PBEsol ΔSCF on r²SCAN+rVV10 geometries predicts that a C atom (bonded to 3 H and C; C-C 1.54 Å; one of 2 alike) of intact adsorbed AlEt3 on ZrO₂(-111) (monoclinic, hydroxylated, bridging OH at 4.5 nm⁻²) (adsorption density 0.75 nm⁻²) (remark: its lab check passed, but had no case like this; a bond of the surface opens) has a C 1s core ionization energy (relative to the vacuum level of the surface with no adsorbate, calibrated using one experimental peak) of 289.12 eV.
HSE06 (relaxed in HSE06) predicts that F on O's site in amorphous In-Ga-Zn oxide (In:Ga:Zn = 2:1:2) (remark: a learned potential made the glass; not checked against measurements; a lower hop is often missed; one hop doesn't show how mobile it is) has a SD of the lowest hop barrier over sites, F hopping at charge +1 of 0.63 eV.
DFT (PBEsol) gives Al substitution for Si at the Si-terminated NiSi₂(111) ∥ N-terminated TiN(111) CSL interface (A = 0.88 nm² per solute, coincidence lattice of 7:12 surface meshes, azimuthal rotation 10.9°, TiN strained by -2.8% and -2.8%) (remark: not checked against measurements; an idealized interface, with no sites tried inside the TiN) a minimum segregation energy over all sites, relative to a substitutional site in bulk NiSi₂ (negative if bound) of 0.05 eV.
LAK on r²SCAN geometries predicts that an O atom (bonded to 2 In and 1 Ga; 3.19 Å from the defect) at interstitial H (charge +1; as a hydroxyl; nearest metals Ga at 2.4 Å, Ga at 2.7 Å, Ga at 2.7 Å, Ga at 3.4 Å and In at 3.5 Å) in non-crystalline In–Ga–Zn oxide with [In]:[Ga]:[Zn] = 2:3:1 (remark: such values missed their lab check; a learned potential made the glass) has a ¹⁷O quadrupole coupling C_Q (eQV_zz/h) of 4.74 MHz.
a mean-field microkinetic model on r²SCAN+rVV10//rev-vdW-DF2 (worse than guessing on published processes) gives thermal ALD of CuAl2 on Al/Cu-terminated θ-CuAl2(101) from Cu(P(CH3)3)Cp, then Al(N(CH3)2)3, then H2 (doses: 10 Pa for 2 s then 100 Pa for 10 s then 100 Pa for 10 s, with 5 s purges) (remark: this model missed its lab check; the precursor already loosens a ligand as it lands; the model has no sink for the precursor's carbon, so any that stays limits growth; saturation is unsure, as dense layers rebuild the surface; growth, off the film's composition; the co-reactant alone keeps depositing its own metal) a net Al deposition per ALD cycle at 300 °C of 0.52 atoms/nm² and a net Cu deposition per ALD cycle at 300 °C of 13 atoms/nm².
HSE06 on r²SCAN geometries gives an O atom (bonded to 4 In; 1.82 Å from the defect) at interstitial H (charge -1; as a hydroxyl; nearest metals In at 2.6 Å, In at 2.6 Å, In at 2.7 Å, In at 2.7 Å and In at 3.1 Å) in amorphous In-Ga oxide (In:Ga = 3:1) (remark: such values missed their lab check; a learned potential made the glass; metals trap two of the electrons, and in HSE06 such forms are almost never as stable as charge +1; includes a lasting rearrangement of the glass) a ¹⁷O quadrupole coupling C_Q (eQV_zz/h) of -2.84 MHz.
HSE06 hybrid DFT predicts that the Niᵢ–Sn_Si complex in c-Si (charge +1, spin 1/2, about Cs symmetry, nucleus: Ni with 5 Si at 2.26 to 2.38 Å and 1 Sn at 2.52 Å, part of the defect and with the most spin) (remark: transition-metal guests' couplings missed their lab check; sensitive to the k-mesh; much of the isotropic part may be the PAW potential's error; the orbital term is left out, and may be large) has an A_iso(⁶¹Ni) of 48.4 MHz.
PBEsol on HSE06 geometries predicts that Al_Ge in quartz-type GeO₂ (charge +1, spin 1, about C2 symmetry, nucleus: O with 1 Al at 1.68 Å and 1 Ge at 1.72 Å, 2.72 Å from the atom with the most spin, mean of 2 alike) has an isotropic hyperfine interaction with the oxygen-17 nucleus of -4.76 MHz, a ¹⁷O dipolar hyperfine coupling T (A∥ = a_iso + 2T) of -7.93 MHz, a nuclear quadrupole coupling constant of ¹⁷O of -4.67 MHz and a N↑ − N↓ in the atom's Voronoi cell of 0.162 electrons.
r2SCAN meta-GGA gives Li_i at the C core of the vacancy-type Frank partial in SiC (P6₃mc, #186) (polytype 4H, Burgers vector b = 1/4[0001], line sense ⟨11-20⟩, fault lying in (0001), best core structure located, defects 12.3 Å apart along the core) (remark: this method missed its lab check in Si) a defect–dislocation binding energy at midgap EF, q = 0 at the core and q = +1 in the bulk, positive for attraction of 1.72 eV and a defect–dislocation binding energy for q = +1, positive for attraction of 1.27 eV.
r2SCAN meta-GGA gives Sc_Hf in HfZrO₄ (P-1, #2) (ordered alloy) (remark: this charge state isn't settled) a scandium Bader net charge at a total defect charge of +2 of 2.10 e.
DFT-LDA predicts that a (111) superlattice of rock-salt MgO and ZnO (2 and 2 cation planes in turn, stress-free, space group R-3m, pseudocubic axes a ≤ b ≤ c, single domain at 0 K and fixed strain) (remark: not checked against measurements; r2SCAN+rVV10 misses the rise in permittivity seen in real (Be,Mg)O films) has a lowest principal static k-value of 13.6, an intermediate principal value of the static permittivity tensor of 16.3 and a largest eigenvalue of the static dielectric tensor of 16.3.
r²SCAN+rVV10 predicts that α-quartz SiO2(10-10) with 7.6 vicinal silanols per nm², after replacing 7.6 OH per nm² by F (A = 1.31 nm² per surface cell) (remark: from a provisional projection) has an average F–Si ICOHP of added F bonded to 1 Si of -9.25 eV and an average F–Si ICOBI of added F atoms coordinated to 1 Si of 0.69.